## B2 WMo (Pm-3m), neutral W vacancy, 32-atom cell
r2SCAN results
mean outward shift of the defect site's first shell of neighbours: -0.014 Å
largest shift of a host atom: 0.029 Å

## CoTi$_2$Ge$_2$(100) surface (#127), slab thickness = 9.1 Å
r2SCAN results
surface energy: 1.9 J/m²

## CaPdAuGa2 (P4/nmm)
r2SCAN+rVV10 results
formation energy: -0.7 eV per atom

## MgPd$_7$Te$_2$ (#69), bromine at the tellurium position, 1/6 substitution
GAM results
remark: doubtful: it includes the strain energy of another functional's geometry
substitution energy: 0.7 eV

## Ta8V (I4/mmm), (110) surface, 13.8 Å film
HISS results
work function: 5.1 eV

## MnGaB(100) surface (#65), slab thickness = 8.4 Å
MACE-MPA-0 (machine-learned potential) results
surface energy: 2.1 J/m²

## Hf$_2$SiAsTe$_2$, neutral vacancy on the silicon sublattice in a sheet, supercell of 54 atoms
HSE06 results
remark: doubtful
work function: 4.5 eV

## Mo$_6$PtGa (#200), neutral vacancy on the molybdenum sublattice, 32-site supercell, all Δμ = 0 relative to the elemental phases
AM05 results
remark: doubtful: it includes the strain energy of another functional's geometry
formation energy: 3.3 eV

## Y$_2$BiCu$_3$O$_6$ (#12)
PBEsol results
volume: 16 Å³ per atom

## InAl4N5 (I-4)
PET-OMat-S (machine-learned potential) results
shear modulus (Hill average): 105.9 GPa
Young's modulus (Hill average): 264.6 GPa
elastic constant C11: 289.6 GPa
elastic constant C12: 101.0 GPa
elastic constant C13: 134.7 GPa
elastic constant C33: 263.1 GPa

## Sr$_2$Ni$_3$(10$\bar{1}$0) surface (#164), slab thickness = 14.0 Å
HSE06 results
density of states within about 0.2 eV of the Fermi level: 0.598 states/eV per atom

## Hf$_2$CN$_4$(11$\bar{2}$0) surface (#164), slab thickness = 8.8 Å
LAK results
calculated smallest direct gap: 2.431 eV

## MgScTiS$_4$ (#74)
PBEsol results
bulk modulus: 74 GPa

## Na$_2$AgBi$_3$ZrS$_8$ (#12)
r2SCAN+rVV10 results
mean electron effective mass: 0.25 electron masses

## ZrTi5C6 (C2/m), P substituting for C (site 1 of 2), 1 in 18
OFR2 results
density of states within about 0.4 eV of the Fermi level: 0.175 states/eV per atom

## Pd$_8$Ag, (100)-oriented film, ≈8-Å-thick layer, film plane {110} in the underlying cubic frame, outermost Pd exchanged for Pt
PBEsol results
mean distance to the nearest neighbour: 2.672 Å
height between the outermost atoms: 6.707 Å
distance from a replaced site to the nearest atom of the rest of the film: 2.664 Å